Calculated properties

InBi [F-43m, cubic] / PBE+D3(BJ) / energy relative to the P4/nmm structure 89.57 meV/atom
Ga5Al3Se8 [P3m1, trigonal], +2% biaxial strain in the (0001) plane / PBE+D3(BJ) / strain normal to the (0001) plane -1.168 %